Calculated properties

transition-state theory on HSE06-D3(BJ)//r2SCAN+rVV10 gives the reaction Ru(tmm)(CO)3 → Ru(tmm)(CO)2* + CO (Ru(tmm)(CO)3 = tricarbonyl(trimethylenemethane)ruthenium) at a full inhibitor layer of butanoic acid (bound by nPrCOOH + NH2* → C4H7O2* + NH3; 4.3 per nm²) on amorphous Si3N4 with 4.3 NH2 and 4.3 NH per nm² (1.16 nm² cell, gas at 10 Pa) (remark: not checked against measurements; from a constrained structure, not a true saddle; its edge-sharing tetrahedra may be unusually reactive; one patch of a glass that a learned potential made; the slab has a lower form; with estimated vibrations) a log10 of the first-order rate constant for reaction of the adsorbed species, in s⁻¹, at 250 °C of -22.4.
transition-state theory on rev-vdW-DF2//r2SCAN+rVV10 predicts that the reaction Ru(EtCp)(NC4H4) → Ru(EtCp)* + NC4H4* (Ru(EtCp)(NC4H4) = (ethylcyclopentadienyl)(pyrrolyl)ruthenium) at a full inhibitor layer of bis(dimethylamino)dimethylsilane (bound by SiMe2(NMe2)2 → SiC6H17N2* + ½ H2; 1.9 per nm²) on bare ruthenium(0001) (1.57 nm² surface unit cell, gas-phase pressure of 10 Pa) (remark: not checked against measurements; from a constrained structure, not a true saddle; the inhibitors move aside, over an unknown barrier; the top may be a constrained point on the way into the layer; with estimated vibrations) has a log10 of the first-order rate constant for reaction of the adsorbed species, in s⁻¹, at 250 °C of -2.5.
transition-state theory on optB88-vdW//r2SCAN+rVV10 gives the reaction IMe → C5H8N2* (in which its C bonds to the surface's N; IMe = 1,3-dimethylimidazol-2-ylidene) on clean TiN(100) surface (1.16 nm² surface unit cell, gas-phase pressure of 10 Pa) (remark: r2SCAN+rVV10 missed its lab check on sticking probabilities) a log10 of the first-order rate constant for reaction of the adsorbed species, in s⁻¹, at 250 °C of 4.5.
transition-state theory on rev-vdW-DF2//r2SCAN+rVV10 gives the reaction O-[C4H12NSi]* + Ru(acac)3 → O-Ru(acac)2* + [C4H12NSi]acac (Ru(acac)3 = tris(acetylacetonato)ruthenium) at a full inhibitor layer of bis(dimethylamino)dimethylsilane (bound by SiMe2(NMe2)2 + H* → SiC4H12N* + C2H7N; 0.7 per nm²) on methylated amorphous SiO2 with 2.8 Si-CH3/nm² and 1.4 OH/nm² (model of SiOCH) (1.45 nm² surface unit cell, gas-phase pressure of 10 Pa) (remark: not checked against measurements; a higher saddle may lie on the way; crowded by its periodic images; one patch of a glass that a learned potential made; the slab may have a lower form; with estimated vibrations) a log10 of the first-order rate constant for reaction of the adsorbed species, in s⁻¹, at 250 °C of -25.3.
transition-state theory on HSE06-D3(BJ)//r2SCAN+rVV10 gives the reaction Mo(CO)6 → Mo(CO)5* + CO at a full inhibitor layer of benzenethiol (bound by PhSH + OH* → C6H5S* + H2O; 2.7 per nm²) on amorphous Al2O3 with 7.2 OH/nm² (1.11 nm² surface unit cell, gas-phase pressure of 10 Pa) (remark: not checked against measurements; an unconfirmed saddle; one patch of a glass that a learned potential made; the slab has a lower form; with estimated vibrations) a log10 of the first-order rate constant for reaction of the adsorbed species, in s⁻¹, at 250 °C of -14.0.
transition-state theory on rev-vdW-DF2//r2SCAN+rVV10 predicts that the reaction O-H* + Hf(NMe2)4 → O-Hf(NMe2)3* + HNMe2 (Hf(NMe2)4 = tetrakis(dimethylamido)hafnium) at a full inhibitor layer of aniline (bound by aniline + OH* → C6H6N* + H2O; 4.2 per nm²) on amorphous HfO2 with 6.7 OH/nm² (1.19 nm² surface unit cell, gas-phase pressure of 10 Pa) (remark: not checked against measurements; a surface atom is drawn up, over an unknown barrier; an unconfirmed saddle; one patch of a glass that a learned potential made; with estimated vibrations) has a log10 of the first-order rate constant for reaction of the adsorbed species, in s⁻¹, at 250 °C of -13.0.
transition-state theory on rev-vdW-DF2//r2SCAN+rVV10 predicts that the reaction Hf(NEtMe)4 → Hf(NEtMe)3* + NEtMe* (Hf(NEtMe)4 = tetrakis(ethylmethylamido)hafnium) at a full inhibitor layer of acetic acid (bound by AcOH → C2H3O2* + ½ H2; 7.4 per nm²), less one molecule per cell, on bare tungsten(110) (1.48 nm² surface unit cell, gas-phase pressure of 10 Pa) (remark: not checked against measurements; from a constrained structure, not a true saddle; the inhibitors move aside, over an unknown barrier; with estimated vibrations) has a log10 of the first-order rate constant for reaction of the adsorbed species, in s⁻¹, at 250 °C of -40.1.